TiPd12Sn3 (P4/mmm), neutral Pd-on-Sn antisite defect (Pd_Sn) (site 2 of 2), 32-atom cell
functional: DFT-LDA
density of states within about 0.4 eV of the Fermi level: 0.605 states/eV per atom

Ag2Bi2O2SSe (P4mm), Cl substituting for S, 1 in 4
functional: rVV10
substitution energy: -0.25 eV

TaMnCoGa (F-43m), Ni substituting for Co, 1 in 8
functional: HSE06 hybrid DFT
remark: doubtful: it includes the strain energy of another functional's geometry
substitution energy: 0.47 eV

Ti6Fe2Co3Ir (I4mm)
functional: DFT (PBEsol)
density of states within about 0.4 eV of the Fermi level: 0.896 states/eV per atom
spin polarisation near the Fermi level: 22.43 %
largest spin moment on one atom: 1.022 μB
energy of mixing from Ti3FeIr2 and Ti3FeCo2 in the P4/mmm structure: -5.558 meV/atom

SrPt3P (C2/m)
functional: DFT-LDA
density of states within about 0.4 eV of the Fermi level: 0.410 states/eV per atom

Ca3W2N6(101) surface (I4/mmm), 3.8 Å film
functional: DFT (PBEsol)
surface energy: 0.99 J/m²

Cu2HfSe3 (P21/m), two-dimensional structure, 1 layer
functional: HSE06+D3(BJ)
remark: doubtful: it includes the strain energy of another functional's geometry
formation energy: -0.66 eV per atom

Ta2NbVN4 (P-6m2), (11-20) surface, 5.8 Å film
functional: r²SCAN+rVV10
largest spin moment on one atom: 1.120 μB

Co2AgAl3 (P4/mmm)
functional: DFT (PBEsol)
density of states within about 0.2 eV of the Fermi level: 0.533 states/eV per atom
shear modulus (Hill average): 68.15 GPa
Young's modulus (Hill average): 177.7 GPa
elastic constant C11: 263.8 GPa
elastic constant C12: 90.29 GPa
elastic constant C13: 128.6 GPa

ordered LaRuGe0.5Si0.5 (P4mm), neutral Ru vacancy (V_Ru), 24-atom cell
functional: optB88-vdW
density of states within about 0.4 eV of the Fermi level: 0.736 states/eV per atom

rocksalt TaC (Fm-3m), Bi incorporated on the Ta sublattice (Bi_Ta), 1 in 27
functional: BLYP
remark: doubtful: it includes the strain energy of another functional's geometry
substitution energy: 7.37 eV

Nb2WTiO8(100) surface (Cmmm), 10.2 Å film
functional: r2SCAN meta-GGA
work function: 3.97 eV